First-principles data

[optB86b-vdW] bilayer of H-WSeTe (Se-W-Te from the bottom) on H-WSeTe (Te-W-Se from the bottom) in AbA CbC stacking, stacking written from the bottom layer up, anion sites capitalized (remark: not checked against measurements): interlayer shear mode frequency in the rigid-layer approximation = 12.0 1/cm, ω_LBM (rigid layers) = 22.2 1/cm